{"compound": "Mo4SSeTe6", "space_group": "Pm, no. 6", "system": "uniaxial strain ε = +1.5% along [010]", "method": "rev-vdW-DF2", "ΔE vs. the undeformed cell [meV per atom]": 1.989, "uniaxial stress (+ tensile, − compressive) [GPa]": 1.817}
{"compound": "MgTe", "space_group": "Fm-3m, no. 225", "system": "uniaxial strain ε = +2% along [111]", "method": "PET-OMAD-S+D3(BJ) (machine-learned potential)", "ΔE vs. the undeformed cell [meV per atom]": 2.045, "uniaxial stress (+ tensile, − compressive) [GPa]": 1.360}
{"compound": "Pt3S4Se2", "space_group": "P-3m1", "system": "+3% biaxial strain in the (0001) plane, other dimensions held", "method": "LDA", "remark": "doubtful: it includes the strain energy of another functional's geometry", "ΔE vs. the undeformed cell [meV per atom]": 75.91}
{"compound": "CuSbPCl", "space_group": "P3m1, no. 156", "system": "-2.25% equibiaxial strain in (0001)", "method": "PET-MAD-S 1.6+D3(BJ) (machine-learned potential)", "ΔE vs. the undeformed cell [meV per atom]": 6.143, "mean in-plane stress σ_∥ (positive = tensile) [GPa]": -2.172}
{"compound": "MnP-type PdSn", "system": "+2% (100) biaxial strain, out-of-plane dimension fixed", "method": "PBEsol", "remark": "doubtful", "ΔE vs. the undeformed cell [meV per atom]": 10.66}
{"compound": "VNbN2", "space_group": "P-6m2, no. 187", "system": "+1% equibiaxial strain in (11-20)", "method": "PET-OMat-S (machine-learned potential)", "ΔE vs. the undeformed cell [meV per atom]": 3.511, "mean in-plane stress σ_∥ (positive = tensile) [GPa]": 5.719}
{"compound": "β-Sn3N4", "space_group": "P63/m", "system": "-4.5% uniaxial strain along [0001], other dimensions held", "method": "PBEsol", "remark": "doubtful", "ΔE vs. the undeformed cell [meV per atom]": 29.66}
{"compound": "SnSi3", "space_group": "R3m", "system": "-1.5% uniaxial strain along [0001]", "method": "PBE", "ΔE vs. the undeformed cell [meV per atom]": 2.382, "uniaxial stress (+ tensile, − compressive) [GPa]": -2.108}